According to PBEsol+DMFT at 600 K with a fixed double counting, paramagnetic, orthorhombic K₃Ni₄Co₂Te₆ [Immm, orthorhombic] (double counting: fixed, kelvin: 600) has an energy gap from paramagnetic DMFT of 0.0 eV, a mass enhancement m*/m from DFT+DMFT of 2.4, a Sommerfeld constant per formula unit calculated within DMFT of 98.6 mJ/(mol K²), a largest PM-state long-lived site magnetic moment along one axis calculated with DMFT of 1.3 μ_B and a largest instantaneous local magnetic moment along one axis from DMFT of 1.77 μ_B. According to PBEsol+DMFT at 600 K with a fixed double counting, paramagnetic, orthorhombic KCo₄Se₄ [Cmmm, orthorhombic] (double counting: fixed, kelvin: 600) has an energy gap from paramagnetic DMFT of 0.0 eV, a mass enhancement m*/m from DFT+DMFT of 2.4, a Sommerfeld constant per formula unit calculated within DMFT of 109.8 mJ/(mol K²), a largest PM-state long-lived site magnetic moment along one axis calculated with DMFT of 1.1 μ_B and a largest instantaneous local magnetic moment along one axis from DMFT of 1.76 μ_B.